First-principles data

## CuAl2-type CrSb2 (I4/mcm), neutral Sb vacancy, 24-atom cell
PBEsol results
average outward displacement of the defect's nearest neighbors: -0.028 Å
maximum atomic displacement in the host lattice: 0.171 Å

## Si8Ge3C3Sn2 (P3m1, No. 156)
MACE-MPA-0 (machine-learned potential) results
remark: doubtful: it relaxed to a cell whose proportions differ from the given one's by over 8%
VRH shear modulus G: 16.74 GPa
Young's modulus (Voigt–Reuss–Hill average): 46.45 GPa
single-crystal elastic constant C11: 84.27 GPa
single-crystal elastic constant C12: 45.15 GPa
single-crystal elastic constant C13: 74.98 GPa
single-crystal elastic constant C33: 120.5 GPa

## BiSbTe3 (R3m, No. 160), two-dimensional (2D) nanosheet, N = 3 layers
PBE+D3(BJ) results
energy of cleavage: 0.5 J m⁻²

## boron nitride (BN) (P-6m2, No. 187)
r2SCAN+rVV10 results
length of lattice vector a: 2.502 Å
unit-cell edge length c: 6.450 Å
observed: a = 2.504, c = 6.674 Å (α-BN, graphite type)